Calculated properties

According to PET-MAD-S 1.6 (machine-learned potential), NiPtCu8 in P4/m has a lowest zone-centre optic mode frequency (negative when imaginary) of 110.0 cm^-1. According to DFT-PBEsol, Ag2MgS4Sn in No. 111 (under biaxial strain of -2% in the (001) plane) has a lowest zone-centre optic mode frequency (negative when imaginary) of 17.36 cm^-1. At the DFT-PBEsol level, BaSr4O5 in C2/m shows a lowest zone-centre optic mode frequency (negative when imaginary) of 78.13 cm^-1, an average ε∞ of 3.987, an orientation-averaged phonon thermal conductivity at 300 K of 4.001 W/(m K), an average lattice thermal conductivity of the isotopically pure crystal at 300 K of 4.006 W/(m K) and a direction-averaged n(0) of 1.997. According to DFT-r2SCAN, Al2As3B in No. 119 has a lowest zone-centre optic mode frequency (negative when imaginary) of 94.25 cm^-1, an orientation-averaged phonon thermal conductivity at 300 K of 46.57 W/(m K), a κph(300 K) perpendicular to the c axis of 52.30 W/(m K) and an average lattice thermal conductivity of the isotopically pure crystal at 300 K of 46.89 W/(m K). At the DFT-PBEsol level, F2Lu2OSe in No. 166 shows a lowest zone-centre optic mode frequency (negative when imaginary) of 53.79 cm^-1, an average ε∞ of 5.114, a direction-averaged n(0) of 2.261 and a ne − no of -0.092. According to DFT-PBEsol, wurtzite CdTe in No. 186 (under biaxial strain of +1% in the (11-20) plane) has a lowest zone-centre optic mode frequency (negative when imaginary) of 28.20 cm^-1. At the WC level, ordered Ba0.5Ca0.5 in No. 65 (fixed BaSr cell) shows a lowest zone-centre optic mode frequency (negative when imaginary) of 67.39 cm^-1. At the DFT-PBEsol level, Cu2MgSe3SiTe in No. 8 shows a lowest zone-centre optic mode frequency (negative when imaginary) of 48.09 cm^-1. According to DFT-PBEsol, AuBaGaSr in No. 160 has a lowest zone-centre optic mode frequency (negative when imaginary) of 64.31 cm^-1, a phonon contribution to the basal-plane electrical resistivity at 300 K of 56.65 uOhm cm, a phonon-limited resistivity along the c axis at 300 K of 70.06 uOhm cm, an electron-phonon coupling constant λ of 0.281 and an electron mean free path λ (300 K) of 7.314 nm. At the rVV10 level, TaW3Se7Te in P3m1 shows a lowest zone-centre optic mode frequency (negative when imaginary) of 13.57 cm^-1. At the DFT-PBEsol level, WCo2Ni in I4/mmm shows a lowest zone-centre optic mode frequency (negative when imaginary) of 164.7 cm^-1. According to DFT-PBEsol, Br2Cs3F in No. 164 has a lowest zone-centre optic mode frequency (negative when imaginary) of 36.15 cm^-1, an average ε∞ of 2.672, a direction-averaged n(0) of 1.635 and a ne − no of 0.022. At the DFT-PBEsol level, BaSb2O6 in P4/mmm (+2% biaxial strain in the (001) plane, other dimensions held) shows a lowest zone-centre optic mode frequency (negative when imaginary) of 108.8 cm^-1. According to DFT-PBEsol, Cr2Se3 in R-3c has a lowest zone-centre optic mode frequency (negative when imaginary) of 110.1 cm^-1. According to DFT-PBEsol, InN4Sc2Y in No. 12 has a lowest zone-centre optic mode frequency (negative when imaginary) of 117.1 cm^-1. According to DFT-HSE06, ordered Cd0.2Zn0.8S0.4Te0.6 in No. 160 ((10-10) biaxial strain, ε∥ = +1.6%, ε⊥ = 0) has a lowest zone-centre optic mode frequency (negative when imaginary) of 30.30 cm^-1. At the DFT-HSE06 level, Rh3Ta2Y in No. 123 shows a lowest zone-centre optic mode frequency (negative when imaginary) of 56.60 cm^-1. According to DFT-PBEsol, CdPtSn2O6 in Cmmm (+1.5% uniaxial strain along [001]) has a lowest zone-centre optic mode frequency (negative when imaginary) of 61.46 cm^-1. At the DFT-PBEsol level, Cd2HfO4 in No. 12 ((001) biaxial strain, ε∥ = +2.25%, ε⊥ = 0) shows a lowest zone-centre optic mode frequency (negative when imaginary) of 52.14 cm^-1. According to DFT-PBEsol, Ag2Se4SiZn in No. 121 (fixed Ag2ZnSiS4 cell) has a lowest zone-centre optic mode frequency (negative when imaginary) of -39.79 cm^-1. According to MACE-MPA-0 (machine-learned potential), LaNiRuSn2 in No. 119 has a lowest zone-centre optic mode frequency (negative when imaginary) of 48.83 cm^-1. According to DFT-PBEsol, In2AlGaN2Sb2 in Pm has a lowest zone-centre optic mode frequency (negative when imaginary) of 34.38 cm^-1. According to DFT-HSE06, HfInIrRh in No. 119 has a lowest zone-centre optic mode frequency (negative when imaginary) of 124.0 cm^-1. According to CHGNet 0.3.0 (machine-learned potential), MnNb2O6 in No. 12 has a lowest zone-centre optic mode frequency (negative when imaginary) of -68.40 cm^-1. According to PET-OMat-S (machine-learned potential), Ta6RuCo in Pm-3 has a lowest zone-centre optic mode frequency (negative when imaginary) of 88.74 cm^-1. According to DFT-HSE06, BaPdSiZn2 in No. 107 (sheared by +4.5% between the [110] and [001] axes) has a lowest zone-centre optic mode frequency (negative when imaginary) of 83.15 cm^-1. At the DFT-PBEsol level, O6SrV2 in No. 12 (at a pressure of 4 GPa) shows a lowest zone-centre optic mode frequency (negative when imaginary) of 103.7 cm^-1, an average ε∞ of 5.299 and a direction-averaged n(0) of 2.302. At the DFT-r2SCAN level, CdZn3W4O16 in P2 shows a lowest zone-centre optic mode frequency (negative when imaginary) of 69.26 cm^-1, an average ε∞ of 4.804 and a direction-averaged n(0) of 2.192. According to DFT-HSE06, AgK3O2 in No. 72 has a lowest zone-centre optic mode frequency (negative when imaginary) of 51.65 cm^-1. According to EAM (force field), AgTi4 in No. 139 (sheared by +1.5% between the [100] and [001] axes) has a lowest zone-centre optic mode frequency (negative when imaginary) of 82.24 cm^-1. According to MACE-MPA-0 (machine-learned potential), As2BaGa2 in No. 166 has a lowest zone-centre optic mode frequency (negative when imaginary) of 59.40 cm^-1. According to PET-OMat-S+D3(BJ) (machine-learned potential), ordered Mg0.4Hg0.2Zn0.4Se in No. 160 (+3% strain applied along the [11-20] axis) has a lowest zone-centre optic mode frequency (negative when imaginary) of 19.52 cm^-1.